First-principles data

With r2SCAN+rVV10, we obtain for the band of the rock of CH3 bonded to Si (the highest in wavenumber of 3 such; 3 modes per cell) at the reacting site after the step O-H* + SiMe3(NMe2) → O-SiMe3* + HNMe2 on Si0.5Ge0.5(100), with OH on each dimer's Si and H on its Ge, on alternate sides of the row (1.2 nm² cell) (remark: one random arrangement of the alloy; the product may have lower forms) a share of the named motion in the band of 72 %.
Calculations on the band of the wag of CH2 bonded to two C (one mode per cell) at the reacting site after the step Ru(chd)(CO)3 → Ru(chd)(CO)2* + CO (chd = 1,3-cyclohexadiene) on hydroxylated α-Al2O3(0001) (15.3 bridging OH/nm²) (1.4 nm² surface cell) with r2SCAN+rVV10 (remark: the product may have lower forms) yield a share of the named motion in the band of 76 %.
With r2SCAN+rVV10, we obtain for the band of the wag of SiH2 bonded to C and Si (mixed with the rock of CH3 bonded to Si; Si-C stretch of CH3 bonded to Si; one mode per cell) at the reacting site after the step SiH3CH3(g) → SiH2CH3* + H* (at the two atoms of one dimer (bare Si and bare Si)) on clean (2 × 1) Si(001) surface (2.4 nm² surface cell) (remark: the product may have lower forms) a share of the named motion in the band of 41 %.
With r2SCAN+rVV10, we obtain for the band of the skeletal bend at Mo bonded to five F and three Rh (mixed with the Mo-F stretch of F bonded to Mo and Rh; the higher in wavenumber of 2 such; one mode per cell) at the reacting site after the step MoF6 → MoF5* + F* on pristine Rh(111) slab (1.0 nm² surface cell) (remark: the product may have lower forms) a share of the named motion in the band of 29 %.
Calculations on the band of the skeletal bend at N bonded to two C and Hf (mixed with the skeletal bend at Hf bonded to N and six O; the lower in wavenumber of 2 such; one mode per cell) at the reacting site after the step SiMe2(NMe2)2 → SiMe2(NMe2)* + NMe2* on (-111)-oriented monoclinic HfO2 with a bare surface (1.3 nm² surface cell) with r2SCAN+rVV10 (remark: the product may have lower forms; less sure, as it couples to atoms that were held) yield a share of the named motion in the band of 36 %.
With r2SCAN+rVV10, we obtain for the band of the bend of CH bonded to two C and Co (mixed with the C-C stretch of CH bonded to two C and Co; the 3rd highest in wavenumber of 6 such; 2 modes per cell) at the reacting site after the step CoCp(CO)2 → Co(C5H5)(CO)* + CO* on pristine Mo(110) slab (1.1 nm² surface cell) (remark: the product may have lower forms) a share of the named motion in the band of 80 %.
Calculations on the band of the rock of CH3 bonded to N (mixed with the antisymmetric N-C stretch of CH3 bonded to N; the 3rd highest in wavenumber of 3 such; 2 modes per cell) at the reacting site after the step SiMe3(NMe2) → SiMe3* + NMe2* on W(110), with half a layer of O in threefold hollows (2×1) (1.1 nm² cell) with r2SCAN+rVV10 (remark: the product may have lower forms) yield a share of the named motion in the band of 71 %.
With r2SCAN+rVV10, we obtain for the band of the bend of OH bonded to Hf (mixed with the torsion of OH bonded to Si; the higher in wavenumber of 2 such; one mode per cell) at the reacting site after the step O-Hf(C5H5)(OH)2* + H2O → O-Hf(OH)3* + CpH (earlier: HfCp(NMe2)3 binds at O-H and loses NMe2 as HNMe2, then H2O replaces the grafted group's NMe2 with OH, releasing HNMe2 (twice)) on SiO2(101) (α-cristobalite, 4.9 single silanols/nm²) (1.6 nm² surface cell) (remark: the product may have lower forms; less sure, as it couples to atoms that were held) a share of the named motion in the band of 55 %.
With r2SCAN+rVV10, we obtain for the band of the rock of CH3 bonded to C (the highest in wavenumber of 3 such; one mode per cell) at the reacting site after the step O-AlMe(OiPr)* + H2O → O-Al(OH)(OiPr)* + CH4 (earlier: AlMe2(OiPr) monomer binds at O-H and loses Me as CH4) on OH-terminated amorphous InGaZnO4 (6.9 OH nm⁻²) (1.2 nm² surface cell) (remark: one small patch, and a learned potential made the glass; the product may have lower forms) a share of the named motion in the band of 69 %.
With r2SCAN+rVV10, we obtain for the band of the skeletal bend at La bonded to eight O (mixed with the Hf-O stretch of OH bonded to Hf and two La; bend of OH bonded to three La; one mode per cell) at the reacting site after the step O-H* + HfCl4 → O-HfCl3* + HCl on hydroxyl-terminated hexagonal La2O3(0001) with a surface OH density of 10.0 nm⁻² (1.2 nm² surface cell) (remark: one of several forms of this termination; the product may have lower forms) a share of the named motion in the band of 30 %.
Calculations on the band of the rock of CH3 bonded to Al and Ru (the higher in wavenumber of 2 such; one mode per cell) at the reacting site after the step AlMe3 → AlMe2* + Me* on Ru(0001) covered by a quarter monolayer of hcp-hollow O in a (2×2) structure (1.0 nm² surface cell) with r2SCAN+rVV10 (remark: the product may have lower forms) yield a share of the named motion in the band of 66 %.
With r2SCAN+rVV10, we obtain for the band of the twist of NH2 bonded to Hf and Si (mixed with the wag of NH2 bonded to Hf and Si; rock of CH3 bonded to N; one mode per cell) at the reacting site after the step N-H* + Hf(NMe2)4 → N-Hf(NMe2)3* + HNMe2 on NH2/NH-terminated β-Si3N4(10-10) (4.5 NH2 nm⁻², 4.5 NH nm⁻²) (1.3 nm² surface cell) (remark: the product may have lower forms) a share of the named motion in the band of 45 %.